Simulation summary

Within transition-state theory on r2SCAN+rVV10, the reaction O-SiH(NMe2)2* + H2O → O-Si(NMe2)2(OH)* + H2 (co-reactant's ligand exchange; following O-H* + SiH(NMe2)3 → O-SiH(NMe2)2* + HNMe2; the grafted Si is bonded to one O of the surface) on α-cristobalite SiO2(101) surface with 4.9 single silanol groups/nm² (simulation box cross-sectional area: 1.63 nm2) (remark: this method missed its lab check on barriers; a higher saddle may lie on the way) is found to have a decadic logarithm of the rate of passage over the barrier (s⁻¹ per empty site) starting from gas at 1 Torr and 100 °C of -10.0, a decadic logarithm of the rate of passage over the barrier (s⁻¹ per empty site) starting from gas at 1 Torr and 200 °C of -7.6, a decadic logarithm of the rate of passage over the barrier (s⁻¹ per empty site) starting from gas at 1 Torr and 300 °C of -6.1, a decadic logarithm of the rate of passage over the barrier (s⁻¹ per empty site) starting from gas at 1 Torr and 400 °C of -5.0, a log10 of the rate constant (s⁻¹) for reaction from the adsorbed state at 100 °C of -7.8 and a log10 of the rate constant (s⁻¹) for reaction from the adsorbed state at 200 °C of -3.6.
The etch step (*Ge)2(*GeH)Ge(SH) + HCl(g) → (*Ge)2(*GeH)GeCl + H2S(g) (HCl replacing SH) on SH/H-terminated Ge(100)-(2×1) (one of each per dimer, all SH on one side of the row) (reacting Ge with initial Ge–S 2.27 Å and Ge–Ge 2.45, 2.46, 2.51 Å, 2.27 Å bond cleaved, 1.28 nm² supercell) was studied in transition-state theory on rev-vdW-DF2//r2SCAN+rVV10 (remark: r2SCAN+rVV10 missed its lab check on barriers), where its log base 10 of the number of barrier crossings per second per open site from the gas at 25 °C and 1 Torr equals -3.4, its log base 10 of the number of barrier crossings per second per open site from the gas at 250 °C and 1 Torr equals -0.9, its log base 10 of the number of barrier crossings per second per open site from the gas at 600 °C and 1 Torr equals 0.5, its log10 of the rate constant in s⁻¹ for reaction from the adsorbed state at 25 °C equals 0.7, its log10 of the rate constant in s⁻¹ for reaction from the adsorbed state at 250 °C equals 5.6 and its log10 of the rate constant in s⁻¹ for reaction from the adsorbed state at 600 °C equals 8.2.